Calculated properties

| compound | case | functional | shortest distance from the molecule's H to the surface's Mo [Å] | height of the precursor's Mo above the undisturbed layer's top heavy atom [Å] | net Bader charge of the adsorbed molecule [e] |
|---|---|---|---|---|---|
| clean Mo(110) surface | Mo(C6H6)2 adsorbed on a full inhibitor layer of acetylacetone (enol) (bound by Hacac → C5H7O2* + ½ H2; 3.3 per nm²), less one molecule per cell,, lateral cell area: 1.54 nm² | r²SCAN+rVV10 | 2.91 | 2.7 | 0.15 |